Calculated properties

- AgFeGa2Rh4 [P4/mmm]: PET-OMat-S (machine-learned potential) volume 14.3 Å³ per atom
- Nb4W3 [R-3m]: r2SCAN+SOC volume 16.9 Å³ per atom
- B6Sr [Pm-3m]: PET-MAD-S 1.6+D3(BJ) (machine-learned potential) volume 10.3 Å³ per atom
- Al4InN4Sb [I-4]: DFT (r2SCAN) volume 14.0 Å³ per atom
- Ag6Ir2Ru [Immm]: SevenNet-l3i5 (machine-learned potential) volume 17.1 Å³ per atom
- Al3CuRu2 [P4/mmm]: DFT (r2SCAN) volume 13.2 Å³ per atom
- BC3Sc3 [P4/mmm]: DFT (r2SCAN) volume 12.3 Å³ per atom
- ordered In0.5Al0.25Ga0.25S [C2]: DFT-PBEsol volume 23.1 Å³ per atom
- AgNa3Ra2S8Si2 [P2]: PET-MAD-S 1.6 (machine-learned potential) volume 25.2 Å³ per atom
- Ti8C2N3 [C2/m]: DFT-PBEsol volume 11.6 Å³ per atom
- FeLa2MgSSe5 [P1]: MACE-MPA-0 (machine-learned potential) volume 24.0 Å³ per atom
- InN4PZn2 [Pmn21]: DFT-PBEsol volume 11.5 Å³ per atom
- ordered Rb2KAs0.25P0.75 [Imm2]: MACE-MPA-0 (machine-learned potential) volume 39.8 Å³ per atom
- C2MoN2Zr3 [Cm]: SevenNet-l3i5 (machine-learned potential) volume 12.2 Å³ per atom
- K2MgCoH6 [P-3m1]: DFT-PBEsol volume 13.7 Å³ per atom
- AsBi3SbSe2 [P-1]: DFT (r2SCAN) volume 30.9 Å³ per atom
- Hf2RuZn [P4/mmm]: r2SCAN+SOC volume 17.3 Å³ per atom
- Mg2Hg2Pb3GeAs8 [C2]: DFT (r2SCAN) volume 28.5 Å³ per atom
- HfSnO4 [I41/amd]: MACE-MPA-0+D3(BJ) (machine-learned potential) volume 13.2 Å³ per atom
- AsH2Li4PSr2 [Amm2]: WC volume 16.5 Å³ per atom
- Ge2Si3 [C2/c]: DFT-PBEsol volume 21.2 Å³ per atom
- AsNbRh [Pnma]: DFT-PBEsol volume 15.1 Å³ per atom
- AlGaIrMn2PtRh2 [I212121]: DFT-PBEsol volume 13.6 Å³ per atom
- As6Ca3Hf2Y [C2/m]: DFT (r2SCAN) volume 23.7 Å³ per atom